| Crystal | System | Method | Remark | Result |
|---|---|---|---|---|
| a free-standing (111) film of 3 cation layers cut from monoclinic (P21/c) ZrO2 | bare | r2SCAN+rVV10 | not checked against measurements | average Bader charge on the cations of cation plane 1, counting inwards from the surface (mean of the two sides) 2.63 e; average Bader charge on the cations of cation plane 2, counting inwards from the surface (mean of the two sides) 2.67 e |
| free-standing Hf$_{0.5}$Zr$_{0.5}$O$_{2}$ slab (parent phase: monoclinic P21/c, orientation: (100), cation layers: 6) | Hf planes alternating with Zr planes, no capping or adsorbates | r2SCAN+rVV10 | not checked against measurements | average Bader charge on the cations of cation plane 1, counting inwards from the surface (mean of the two sides) 2.57 e; average Bader charge on the cations of cation plane 2, counting inwards from the surface (mean of the two sides) 2.65 e; average Bader charge on the cations of cation plane 3, counting inwards from the surface (mean of the two sides) 2.66 e |
| t-HfO$_{2}$ (100) slab in vacuum (P42/nmc, 8 cation layers) | H$_{2}$O adsorbed on both surfaces at 1 per 37 Å² each, indexed to lattice parameters 3.6, 3.6 and 5.2 Å | r2SCAN+rVV10 | not checked against measurements; it may have no barrier to the lower form; sensitive to the arrangement of H; only metastable | layer-averaged cation Bader charge (cation layer 1, numbered from the side with the higher vacuum level) 2.62 e; layer-averaged cation Bader charge (cation layer 2, numbered from the side with the higher vacuum level) 2.65 e; layer-averaged cation Bader charge (cation layer 3, numbered from the side with the higher vacuum level) 2.68 e; layer-averaged cation Bader charge (cation layer 4, numbered from the side with the higher vacuum level) 2.67 e; layer-averaged cation Bader charge (cation layer 5, numbered from the side with the higher vacuum level) 2.68 e; layer-averaged cation Bader charge (cation layer 6, numbered from the side with the higher vacuum level) 2.67 e |